DFT results

According to HISS, a Se_O center in alpha-quartz SiO2 (net spin 1 μB at charge -1 and 0 μB at charge -2, in a metastable form at charge -1) (remark: one charge is never the lowest (negative U)) has a mass-weighted displacement ΔQ between the charge states (-1/-2) of 3.88 amu^½ Å and a largest displacement of an atom between the charge states (-1/-2) of 0.29 Å.
At the HSE06 hybrid DFT level, a Mn_Hf center in monoclinic HfO2 (P2_1/c) (net spin 4 μB at charge -1 and 5 μB at charge -2) shows a mass-weighted displacement ΔQ between the charge states (-1/-2) of 2.84 amu^½ Å and a largest displacement of an atom between the charge states (-1/-2) of 0.24 Å.
At the HSE06 hybrid DFT level, a N_i center in β-Si3N4 (net spin 1 μB at charge 0 and 0 μB at charge -1, in a metastable form at charge -1) shows a mass-weighted displacement ΔQ between the charge states (0/-1) of 1.10 amu^½ Å and a largest displacement of an atom between the charge states (0/-1) of 0.14 Å.
According to DD-r2SCAN, a P_Si center in hafnon (HfSiO4) (net spin 1 μB at charge -4 and 0 μB at charge -5) (remark: it has rearranged away from the named sites; one charge is never the lowest (negative U); an unsure charge correction) has a mass-weighted displacement ΔQ between the charge states (-4/-5) of 6.19 amu^½ Å and a largest displacement of an atom between the charge states (-4/-5) of 0.71 Å.
At the DD-r2SCAN level, a V_As center in cubic GaAs (net spin 0 μB at charge +1 and 1 μB at charge 0) (remark: one charge is never the lowest (negative U)) shows a mass-weighted displacement ΔQ between the charge states (+1/0) of 5.35 amu^½ Å and a largest displacement of an atom between the charge states (+1/0) of 0.58 Å.
At the HSE06 hybrid DFT level, interstitial H near the interface of pseudomorphic Si0.5Ge0.5 on Si(001) (1.4 Å into the Si0.5Ge0.5 from interface 1, bonded to 1 Ge + 1 Si at charge +1, bonded to 1 Si at charge -1) (remark: one site in one model; its depth differs with its charge; this method missed its lab check; includes rebonding) shows a mass-weighted displacement ΔQ between the charge states (+1/-1) of 6.4 amu^½ Å.
At the HSE06 hybrid DFT level, interstitial H next to interstitial O in InGaZnO4 (P2/m) (with its cations ordered, net spin 1 μB at charge +2 and 0 μB at charge +1, in a metastable form at charge +1) (remark: the pair isn't bound at some charges) shows a mass-weighted displacement ΔQ between the charge states (+2/+1) of 4.23 amu^½ Å and a largest displacement of an atom between the charge states (+2/+1) of 1.18 Å.
According to HSE06 hybrid DFT, V_O near the a-Al2O3/a-InGaZn4O7 interface (3.8 Å into the amorphous InGaZn4O7 from interface 2, at a site bonded to 1 Ga + 1 In + 1 Zn) (remark: one site in one model; the glass itself may hold the carrier; the defect moves or rebonds away from this site; a nearby site is lower; a lower state of another sort isn't counted; not converged with the cell's size; a lower structure may be missing; this method missed its lab check; includes rebonding) has a mass-weighted displacement ΔQ between the charge states (+2/0) of 25.2 amu^½ Å.